Simulation summary

Rb4CaCd3Br12 (Im-3m) by DFT-r2SCAN => r²SCAN energy gap without spin-orbit interaction 2.48 eV
FeGe4P4 (P1) by DFT-r2SCAN => r²SCAN energy gap without spin-orbit interaction 1.09 eV
LiSrP3O9 (P-1) by DFT-r2SCAN => r²SCAN energy gap without spin-orbit interaction 6.47 eV
Rb2Ba6Sb5HO (I4/mcm) by DFT-r2SCAN => r²SCAN energy gap without spin-orbit interaction 1.12 eV
Ca3Al2TiSi3O13F2 (P-1) by DFT-r2SCAN => r²SCAN energy gap without spin-orbit interaction 3.66 eV
Na2CeCdSe4 (P2/m) by DFT-r2SCAN => r²SCAN energy gap without spin-orbit interaction 0.78 eV
C14H17N3O5 (P-1) by DFT-r2SCAN => r²SCAN energy gap without spin-orbit interaction 3.01 eV
Ca3GeN3 (R-3) by DFT-r2SCAN => r²SCAN energy gap without spin-orbit interaction 0.79 eV
Bi12RuO20 (I23) by DFT-r2SCAN => r²SCAN energy gap without spin-orbit interaction 1.12 eV
SiO2 (P213) by DFT-r2SCAN => r²SCAN energy gap without spin-orbit interaction 6.41 eV; vs lab value: SiO2 (quartz, P3121): band gap = 9.0 eV (approximate)
Tl3In(AsO4)2 (C2/m) by DFT-r2SCAN => r²SCAN energy gap without spin-orbit interaction 3.04 eV
C8H5NO6 (C2/c) by DFT-r2SCAN => r²SCAN energy gap without spin-orbit interaction 3.56 eV